Computed values

ordered Si<sub>0.5</sub>Ge<sub>0.5</sub>C (#40) / rev-vdW-DF2 (remark: doubtful: the cell and its end members may not have kept one structure) / mixing energy relative to SiC and GeC in the Ama2 structure 62.7 meV/atom